Simulation summary

## Li5Ag2CuMg4Ge4Te16 (P-4)
r2SCAN with the gap of HSE06, with independent particles results
k (film, λ = 248 nm): 1.57
n (film, λ = 248 nm): 2.78

## VWReB6 (R-3m)
r2SCAN+rVV10, with independent particles results
k (film, λ = 248 nm): 2.12
n (film, λ = 248 nm): 2.78

## 2H-CuCoO2
r2SCAN+U with the gap of HSE06, with independent particles results
k (film, λ = 248 nm): 1.70
n (film, λ = 248 nm): 2.91

## Pt2ThSe4 (P4_2/mmc)
r2SCAN with the gap of HSE06, with independent particles results
k (film, λ = 248 nm): 1.93
n (film, λ = 248 nm): 2.57

## Ta3N (Immm)
r2SCAN, with independent particles results
k (film, λ = 248 nm): 2.34
n (film, λ = 248 nm): 2.08

## Pt2P2S3 (C2/c)
r2SCAN with the gap of HSE06, with independent particles results
k (film, λ = 248 nm): 2.05
n (film, λ = 248 nm): 2.83

## Co3Ru (P-6m2)
r2SCAN, with independent particles results
k (film, λ = 248 nm): 2.68
n (film, λ = 248 nm): 1.06

## Mg4ReRu3B16 (Pm)
r2SCAN, with independent particles results
k (film, λ = 248 nm): 2.10
n (film, λ = 248 nm): 2.59

## LiZnTiVN4 (I-4)
r2SCAN with the gap of HSE06, with independent particles results
k (film, λ = 248 nm): 1.51
n (film, λ = 248 nm): 2.84

## Sr2ZnReO6 (I4/m)
r2SCAN, with independent particles results
k (film, λ = 248 nm): 1.09
n (film, λ = 248 nm): 1.68

## MgTi2N3 (C2/m)
r2SCAN, with independent particles results
k (film, λ = 248 nm): 1.45
n (film, λ = 248 nm): 2.94

## Sr3PbTe4 (Pm-3m)
r2SCAN+rVV10 with the gap of HSE06, with independent particles results
k (film, λ = 248 nm): 1.53
n (film, λ = 248 nm): 2.46

## IrO3 (R-3c)
r2SCAN, with independent particles results
k (film, λ = 248 nm): 1.29
n (film, λ = 248 nm): 1.68

## Ni3PdPt2O9 (P-3)
r2SCAN+U with the gap of HSE06, with independent particles results
k (film, λ = 248 nm): 1.44
n (film, λ = 248 nm): 2.83

## Ag4Cd4Ga3AlTe6Se6 (P1)
r2SCAN with the gap of HSE06, with independent particles results
k (film, λ = 248 nm): 1.64

## AlSn6O8 (F-43m)
r2SCAN, with independent particles results
k (film, λ = 248 nm): 1.32
n (film, λ = 248 nm): 1.97

## Sr5Ca4MgTe10 (R3m)
r2SCAN with the gap of HSE06, with independent particles results
k (film, λ = 248 nm): 1.52
n (film, λ = 248 nm): 2.76

## TiV2O7 (C2/c)
r2SCAN+U with the gap of HSE06, with independent particles results
k (film, λ = 248 nm): 1.88
n (film, λ = 248 nm): 2.74

## AlB2-type ZrB2 (P6/mmm)
r2SCAN, with independent particles results
k (film, λ = 248 nm): 1.96
n (film, λ = 248 nm): 2.16

## V3SbO10 (Pc)
r2SCAN+rVV10 with the gap of HSE06, with independent particles results
k (film, λ = 248 nm): 1.08
n (film, λ = 248 nm): 2.67

## Bi2In3O8 (C2/m)
r2SCAN, with independent particles results
k (film, λ = 248 nm): 0.79
n (film, λ = 248 nm): 2.41

## Li4Ag2Te3 (P-3m1)
r2SCAN+D4 with the gap of HSE06, with independent particles results
k (film, λ = 248 nm): 1.46
n (film, λ = 248 nm): 3.15

## Cs2Zn3Te4 (Ibam)
r2SCAN with the gap of HSE06, with independent particles results
k (film, λ = 248 nm): 1.71
n (film, λ = 248 nm): 2.63

## KGaTe2 (I4/mcm)
r2SCAN+rVV10 with the gap of HSE06, with independent particles results
k (film, λ = 248 nm): 1.32
n (film, λ = 248 nm): 2.90

## Li8InGa7Te16 (P1)
r2SCAN+rVV10 with the gap of HSE06, with independent particles results
k (film, λ = 248 nm): 1.53
n (film, λ = 248 nm): 2.90

## Sn6SiO8 (P6_3mc)
r2SCAN with the gap of HSE06, with independent particles results
k (film, λ = 248 nm): 1.23
n (film, λ = 248 nm): 2.51

## Tl2Ti2O7 (P2_1/m)
r2SCAN with the gap of HSE06, with independent particles results
k (film, λ = 248 nm): 1.54
n (film, λ = 248 nm): 2.96

## CCTO (CaCu3Ti4O12)
r2SCAN+U with the gap of HSE06, with independent particles results
k (film, λ = 248 nm): 1.14
n (film, λ = 248 nm): 2.84

## Bi3SbS6 (Pc)
r2SCAN+rVV10 with the gap of HSE06, with independent particles results
k (film, λ = 248 nm): 1.98
n (film, λ = 248 nm): 2.23